Task: estimate the PBE result for hexagonal AlHf4N3 [No. 194] (biaxially strained by +1% in the (0001) plane).
Answer: cell parameter a 3.228 Å, unit-cell parameter c 24.64 Å, theoretical density 11.70 g/cc, ⟨dNN⟩ 2.342 Å, minimum first-shell distance around Al 2.948 Å and longest Al bond length in the first coordination shell 3.228 Å